Simulation summary

Q: What does HSE give for NaSbO3 in Fddd, no. 70?
A: The computed bandgap energy is 4.32 eV.
In experiments on NaSbO3 (ilmenite, R-3), the band gap is 3.6 eV.

Q: What does GGA-PBE give for Nb2IrB2 in Pnnm?
A: The cell volume per atom is 12.1 Å3/atom.

Task: estimate the GW (G0W0@HSE06) result for Li2MgTiO4 in I-4m2, no. 119.
Answer: computed bandgap energy 4.48 eV

Task: estimate the r²SCAN result for GdLu2ScAl4 in P4/mmm.
Answer: maximum local magnetic moment 7.28 Bohr magnetons, spontaneous magnetization 0.49 T, absolute value of the spin polarization at E_F 15 % and energy advantage of parallel spin alignment over the best alternative arrangement 2.3 meV per magnetic atom

Q: What does r2SCAN+rVV10 give for Ba2La6O11 in P-3m1, no. 164?
A: The cell volume per atom is 17.3 Å3/atom.

Q: What does PBE force theorem give for CrVTe2I in Pnma (transition: Curie)?
A: The force-theorem Weiss temperature is 258 K, the spin-wave bandwidth (magnetic force theorem) is 78 meV and the coefficient D of the long-wavelength magnon dispersion ħω ≈ Dq² from the force theorem is 174 meV Å².

Q: What does r2SCAN+U give for Li3V2O5 in C2/m, no. 12?
A: The cell volume per atom is 8.7 Å3/atom.

Q: What does HSE06+D3 give for FrBHBr3 in Pnma?
A: The formation enthalpy is -0.98 eV per atom.

Task: estimate the HSE result for TlI7 in Pbam, no. 55.
Answer: computed minimum direct band gap 1.41 eV

Task: estimate the HSE result for NaCdBr3 in R-3, no. 148.
Answer: computed minimum direct band gap 4.33 eV

Q: What does HSEsol give for Rb2GaH3 in P-3m1?
A: The total magnetic moment per atom is 0.00 μB/atom.

Task: estimate the r2SCAN+rVV10 result for Na2In2SnS6 in I-42d.
Answer: density ρ 3.32 g cm⁻³, energy relative to the most stable decomposition products 80 meV/atom and cohesive energy 3.56 eV per atom

Task: estimate the GGA-PBE result for glaserite-type K3ScV2O8.
Answer: density ρ 2.93 g cm⁻³, energy relative to the most stable decomposition products -22 meV/atom and cohesive energy 5.61 eV per atom

Q: What does r²SCAN give for Rb2LiYSb2 in P-4m2, no. 115?
A: The cell volume per atom is 36.5 Å3/atom.

Task: estimate the r²SCAN result for NaFe(SeO4)2 in C2/m, no. 12.
Answer: formation enthalpy -1.11 eV per atom

Task: estimate the r²SCAN result for ε-Fe2N-type W2C.
Answer: computed bandgap energy 0.00 eV
Experimentally, W2C (hexagonal) has a band gap of 0 eV (a metal, no gap).

Task: estimate the r2SCAN+rVV10 result for Cu2HgC4N4 in Pmmm.
Answer: density ρ 6.13 g cm⁻³, energy relative to the most stable decomposition products 197 meV/atom, cohesive energy 5.19 eV per atom and N(E_F) 0.07 per eV per atom

Q: What does GGA-PBE give for La2Tb3Mg3 in Pn-3m?
A: The formation enthalpy is -0.02 eV per atom.

Task: estimate the r2SCANh result for Li5Ni3O8 in Cm, no. 8.
Answer: formation enthalpy -1.63 eV per atom

Q: What does GGA-PBE give for LiCrVCl6 in Pnn2, no. 34?
A: The cell volume per atom is 21.2 Å3/atom.

Q: What does GGA-PBE give for Na3Fe2SbO6 in C2/m, no. 12?
A: The maximum local magnetic moment is 3.42 Bohr magnetons, the spontaneous magnetization is 0.00 T, the absolute value of the spin polarization at E_F is 0.0 % and the energy advantage of parallel spin alignment over the best alternative arrangement is -1 meV per magnetic atom.

Q: What does HSEsol give for ordered Cs0.5Rb0.5AuI3 in Cm, no. 8?
A: The formation enthalpy is -0.73 eV per atom.

Q: What does GGA-PBE give for Nb2Re2N3 in P63/mmc?
A: The cell volume per atom is 11.2 Å3/atom.

Task: estimate the r²SCAN result for LaTa2B2C in I4/mmm, no. 139.
Answer: formation enthalpy -0.24 eV per atom